Computed values

SnIrHf (#189), (30-32) surface; r²SCAN; WF 4.25 eV
NdZn2Ge2 (I4/mmm), (114) surface; r²SCAN; WF 3.73 eV
Zn2AuLi (#225), (221) surface; r²SCAN; WF 3.78 eV
AgHf3 (#221), (221) surface; r²SCAN; WF 3.75 eV
PtTe5 (#11), (001) surface; r2SCAN+rVV10; WF 5.26 eV
Cu4LaP3 (#129), (112) surface; r²SCAN; WF 4.21 eV
FeYB2 (#62), (112) surface; r²SCAN; WF 3.49 eV
TiScB4 (#191), (10-12) surface; r²SCAN; WF 4.01 eV